Calculated properties

- TiO<sub>2</sub>:Ca,H (rutile, 1 Ca_Ti + 2 H_i in 16 f.u.), energetically most favorable arrangement found, no external stress, P1 space group, axes of the rutile parent cell with a ≤ b, single-domain fixed-cell response at 0 K: DFT-LDA (remark: the same calculation in r2SCAN+rVV10 missed its lab check; the rutile cell can't hold a distortion that may lower it; undoped rutile TiO2 comes out much too soft) mean static relative permittivity 110, static relative permittivity along the a axis 93.0, static dielectric constant along b 96.0, static permittivity ε<sub>c</sub> 142
- P21/c monoclinic phase of HfO<sub>2</sub> with Ca dopants at 3.12% of cation sites and charge-neutralizing O vacancies at 1.56% of sites, epitaxial constraint: polar phase (001), biaxial strain -3%, orientation of lowest energy for this phase, 1 SQS, Hf<sub>31</sub>CaO<sub>63</sub>: r2SCAN meta-GGA (remark: not checked against measurements) average low-frequency dielectric constant at constant strain 16.5, static ε^S<sub>33</sub> in the film frame, long axis along the normal and twofold axis in the plane 14.5, ⟨ε<sub>∞</sub>⟩ 4.54, lowest eigenvalue of the clamped static dielectric tensor 14.0, intermediate principal clamped static permittivity ε^S 17.3, highest principal static k value at fixed strain 18.1
- rutile TiO2 with 1 La for Ti and 1 interstitial H in 8 formula units, lowest arrangement found, stress-free, space group P1, the ideal rutile cell's axes a ≤ b, single domain at 0 K and fixed strain: r²SCAN+rVV10 with PBEsol's Born charges and ε∞ (remark: this method missed its lab check; the rutile cell is partly reconstructed; undoped rutile TiO2 comes out much too soft) mean static relative permittivity 40.2, static relative permittivity along the a axis 33.0, static dielectric constant along b 33.4, static permittivity ε<sub>c</sub> 54.2
- tetragonal P42/nmc ZrO<sub>2</sub> with Zn substituting 3.12% of the cation sites and charge-compensating vacancies on 1.56% of the O sites, unstressed, disorder represented by a single Zr<sub>31</sub>ZnO<sub>63</sub> quasirandom cell: HSE06 hybrid DFT (remark: the same calculation in r2SCAN+rVV10 missed its lab check) average low-frequency dielectric constant at constant strain 50.8, lowest eigenvalue of the clamped static dielectric tensor 19.2, intermediate principal clamped static permittivity ε^S 64.4, highest principal static k value at fixed strain 69.0
- Y,Ti-codoped polar orthorhombic (Pca2_1) ZrO<sub>2</sub> with Y on 6.25% and Ti on 3.12% of the cation sites and compensating vacancies on 1.56% of the O sites, unstressed, disorder represented by a single Zr<sub>29</sub>Y<sub>2</sub>TiO<sub>63</sub> quasirandom cell: HSE06 hybrid DFT average low-frequency dielectric constant at constant strain 28.1, clamped static relative permittivity along a (long axis) 21.2, strain-clamped static dielectric constant ε<sub>bb</sub> 27.8, static dielectric constant along the polar c axis at fixed strain 35.3
- perovskite (CaTiO<sub>3</sub>)_8 containing 1 Ca-site La and 1 O-site N, 0 K clamped monodomain response, lowest-energy atomic arrangement found, zero-stress geometry in P1, axes a<sub>pc</sub> ≤ b<sub>pc</sub> ≤ c<sub>pc</sub>: DFT-LDA (remark: the same calculation in r2SCAN+rVV10 missed its lab check; functionals disagree on how polar it is; the cell is polar, so this may be a frozen ferroelectric's response; r2SCAN+rVV10 overestimates undoped CaTiO3's permittivity) mean static relative permittivity 170, static relative permittivity along the a axis 119, static dielectric constant along b 171, static permittivity ε<sub>c</sub> 221
- polar orthorhombic (space group No. 29) Hf<sub>0.5</sub>Zr<sub>0.5</sub>O<sub>2</sub> with La on 6.25% of cation sites, compensating V_O on 1.56% and uncompensated V_O on 3.12% of O sites, unstressed, disorder represented by a single Hf<sub>15</sub>Zr<sub>15</sub>La<sub>2</sub>O<sub>61</sub> quasirandom cell: r²SCAN+rVV10 (remark: not checked against measurements) average low-frequency dielectric constant at constant strain 24.1, ⟨ε<sub>∞</sub>⟩ 5.57, clamped static relative permittivity along a (long axis) 21.3, strain-clamped static dielectric constant ε<sub>bb</sub> 25.4, static dielectric constant along the polar c axis at fixed strain 25.7
- monoclinic (P21/c) Hf0.5Zr0.5O2 with Er on 6.25% of the cation sites and compensating vacancies on 1.56% of the O sites, clamped to the polar phase's (001) plane at -2% biaxial strain, in its own lowest orientation, one quasi-random Hf15Zr15Er2O63 cell: r²SCAN+rVV10 (remark: not checked against measurements) average low-frequency dielectric constant at constant strain 17.2, static ε^S<sub>33</sub> in the film frame, long axis along the normal and twofold axis in the plane 15.1, ⟨ε<sub>∞</sub>⟩ 4.69, lowest eigenvalue of the clamped static dielectric tensor 14.8, intermediate principal clamped static permittivity ε^S 18.1, highest principal static k value at fixed strain 18.8
- anatase TiO2 with 2 Nd for Ti and 1 O vacancy in 8 formula units, lowest arrangement found, stress-free, space group P1, the ideal anatase cell's axes a ≤ b, single domain at 0 K and fixed strain: DFT-LDA (remark: the same calculation in r2SCAN+rVV10 missed its lab check; the anatase cell is probably only metastable; the anatase cell is partly reconstructed) mean static relative permittivity 18.3, static relative permittivity along the a axis 21.2, static dielectric constant along b 18.5, static permittivity ε<sub>c</sub> 15.1
- polar o-Hf<sub>0.5</sub>Zr<sub>0.5</sub>O<sub>2</sub> with 6.25% of the cations replaced by Sr and 3.12% of the O sites left vacant as compensation, (001) film, biaxial strain ε = 0%, one quasi-random cation arrangement in a Hf<sub>15</sub>Zr<sub>15</sub>Sr<sub>2</sub>O<sub>62</sub> cell: DFT (PBEsol) (remark: not checked against measurements) average low-frequency dielectric constant at constant strain 24.5, out-of-plane static dielectric constant at fixed strain 26.3, ⟨ε<sub>∞</sub>⟩ 5.19, clamped static relative permittivity along a (long axis) 22.0, strain-clamped static dielectric constant ε<sub>bb</sub> 25.1, static dielectric constant along the polar c axis at fixed strain 26.3
- monoclinic (P21/c) HfO2 with Gd on 3.12% of the cation sites and Nb on 3.12% of the cation sites, stress-free, one quasi-random Hf30GdNbO64 cell: DFT-LDA average low-frequency dielectric constant at constant strain 17.9, lowest eigenvalue of the clamped static dielectric tensor 14.5, intermediate principal clamped static permittivity ε^S 18.7, highest principal static k value at fixed strain 20.7
- Ti-alloyed polar Pca2₁ Hf<sub>0.5</sub>Zr<sub>0.5</sub>O<sub>2</sub> with Ti on 6.25% of cation sites, unstressed, disorder represented by a single Hf<sub>15</sub>Zr<sub>15</sub>Ti<sub>2</sub>O<sub>64</sub> quasirandom cell: r2SCAN meta-GGA average low-frequency dielectric constant at constant strain 26.3, clamped static relative permittivity along a (long axis) 22.2, strain-clamped static dielectric constant ε<sub>bb</sub> 28.6, static dielectric constant along the polar c axis at fixed strain 28.1
- polar o-ZrO<sub>2</sub> with 6.25% of the cations replaced by Mg and 3.12% of the O sites left vacant as compensation, (111) film, biaxial strain ε = 0%, one quasi-random cation arrangement in a Zr<sub>30</sub>Mg<sub>2</sub>O<sub>62</sub> cell: r²SCAN+rVV10 (remark: not checked against measurements; linear only in small fields) average low-frequency dielectric constant at constant strain 30.1, out-of-plane static dielectric constant at fixed strain 31.4, clamped static relative permittivity along a (long axis) 20.6, strain-clamped static dielectric constant ε<sub>bb</sub> 26.1, static dielectric constant along the polar c axis at fixed strain 43.6
- monoclinic (P21/c) Hf0.5Zr0.5O2 with Y on 6.25% of the cation sites and compensating vacancies on 1.56% of the O sites, clamped to the polar phase's (111) plane at +3% biaxial strain, in its own lowest orientation, one quasi-random Hf15Zr15Y2O63 cell: DFT (PBEsol) (remark: not checked against measurements) average low-frequency dielectric constant at constant strain 20.4, static permittivity normal to the film at fixed strain, with its long axis at about 55° to the film's normal, its twofold axis at about 55° to the film's normal and the normal within its obtuse angle 20.3, ⟨ε<sub>∞</sub>⟩ 5.16, lowest eigenvalue of the clamped static dielectric tensor 16.9, intermediate principal clamped static permittivity ε^S 21.4, highest principal static k value at fixed strain 22.9
- monoclinic (P21/c) Hf0.5Zr0.5O2 with Si on 6.25% of the cation sites, clamped to the polar phase's (001) plane at +1% biaxial strain, in its own lowest orientation, one quasi-random Hf15Zr15Si2O64 cell: DFT-LDA (remark: not checked against measurements) average low-frequency dielectric constant at constant strain 18.0, strain-clamped static permittivity along the film normal, with both the long axis and the twofold axis in the plane of the film 20.4, ⟨ε<sub>∞</sub>⟩ 5.03, lowest eigenvalue of the clamped static dielectric tensor 15.7, intermediate principal clamped static permittivity ε^S 17.9, highest principal static k value at fixed strain 20.5
- polar orthorhombic (Pca21) ZrO<sub>2</sub> with In on 6.25% of the cation sites and Ta on 6.25% of the cation sites, unstressed, disorder represented by a single Zr<sub>28</sub>In<sub>2</sub>Ta<sub>2</sub>O<sub>64</sub> quasirandom cell: r²SCAN+rVV10 average low-frequency dielectric constant at constant strain 25.0, clamped static relative permittivity along a (long axis) 21.4, strain-clamped static dielectric constant ε<sub>bb</sub> 26.9, static dielectric constant along the polar c axis at fixed strain 26.7